Calculated properties

compound & system & theory & remark & result \\
\hline
reaction Ru(dmbd)* + O* → Ru(CH3C(CH)C(CH2)CH3)* + OH* on Ru(10-11) & dmbd: 2,3-dimethylbutadiene & harmonic transition-state theory on r²SCAN+rVV10//rev-vdW-DF2 & the same calculation in rev-vdW-DF2 missed its lab check on barriers & log10 of the forward rate constant in s⁻¹ (200 °C, per site at unit coverages) -3.4; log10 of the forward rate constant in s⁻¹ (300 °C, per site at unit coverages) -0.5; log10 of the forward rate constant in s⁻¹ (400 °C, per site at unit coverages) 1.6; log10 of the backward rate constant in s⁻¹ (300 °C, per site at unit coverages) 0.4 \\
the reaction Co(CH2CHCH2)* → Co* + CH2CHCH2* on Si-terminated CoSi2(111) & - & harmonic transition-state theory on RPBE//rev-vdW-DF2 & - & log10 of the forward rate constant in s⁻¹ (200 °C) 3.4; log10 of the forward rate constant in s⁻¹ (300 °C) 5.1; log10 of the forward rate constant in s⁻¹ (400 °C) 6.2; log10 of the backward rate constant in s⁻¹ (300 °C, per site at unit coverages) 11.6 \\
the reaction cyclo[CH2CH2CHCHCH]* → CpH* + H* on Si-terminated hexagonal MoSi2(10-11) & - & harmonic transition-state theory on r²SCAN+rVV10//rev-vdW-DF2 & the same calculation in rev-vdW-DF2 missed its lab check on barriers & log10 of the forward rate constant in s⁻¹ (200 °C) 3.8; log10 of the forward rate constant in s⁻¹ (300 °C) 5.6; log10 of the forward rate constant in s⁻¹ (400 °C) 6.9; log10 of the backward rate constant in s⁻¹ (300 °C, per site at unit coverages) 3.1 \\
reaction Ti(N(CH3)2)2Cl2* + H* → Ti(N(CH3)2)2Cl* + HCl* on Al-terminated γ-TiAl(110) & - & harmonic transition-state theory on optB88-vdW//rev-vdW-DF2 & the same calculation in rev-vdW-DF2 missed its lab check on barriers & log10 of the forward rate constant in s⁻¹ (200 °C, per site at unit coverages) -11.7; log10 of the forward rate constant in s⁻¹ (300 °C, per site at unit coverages) -7.2; log10 of the forward rate constant in s⁻¹ (400 °C, per site at unit coverages) -4.1; log10 of the backward rate constant in s⁻¹ (300 °C, per site at unit coverages) 6.3 \\
SiHCH2CHCH2(ads) → SiCH2CHCH2(ads) + H(ads) on Si-terminated IrSi(011) (axes b < a < c) & - & harmonic transition-state theory on r²SCAN+rVV10//rev-vdW-DF2 & the same calculation in rev-vdW-DF2 missed its lab check on barriers & log10 of the forward rate constant in s⁻¹ (200 °C) 7.1; log10 of the forward rate constant in s⁻¹ (300 °C) 8.2; log10 of the forward rate constant in s⁻¹ (400 °C) 8.9; log10 of the backward rate constant in s⁻¹ (300 °C, per site at unit coverages) 8.8 \\
the reaction SiCl2F* → SiClF* + Cl* on Ni/Si-terminated NiSi(010) (axes b < a < c) & - & harmonic transition-state theory on optB88-vdW//rev-vdW-DF2 & the same calculation in rev-vdW-DF2 missed its lab check on barriers & log10 of the forward rate constant in s⁻¹ (200 °C) 10.8; log10 of the forward rate constant in s⁻¹ (300 °C) 11.0; log10 of the forward rate constant in s⁻¹ (400 °C) 11.2; log10 of the backward rate constant in s⁻¹ (300 °C, per site at unit coverages) 6.0 \\
reaction TaH(Cp)* → TaH* + (Cp)* on Si-terminated TaSi2(10-12) & - & harmonic transition-state theory on RPBE//rev-vdW-DF2 & - & log10 of the forward rate constant in s⁻¹ (200 °C) -18.4; log10 of the forward rate constant in s⁻¹ (300 °C) -12.9; log10 of the forward rate constant in s⁻¹ (400 °C) -9.0 \\
reaction Mo((CH3)3CN)(N(CH3)2)2* → Mo((CH3)3CN)(N(CH3)2)* + N(CH3)2* on Mo(321) & - & harmonic transition-state theory on rev-vdW-DF2 & this method missed its lab check on barriers & log10 of the forward rate constant in s⁻¹ (200 °C) 10.5; log10 of the forward rate constant in s⁻¹ (300 °C) 10.9; log10 of the forward rate constant in s⁻¹ (400 °C) 11.2 \\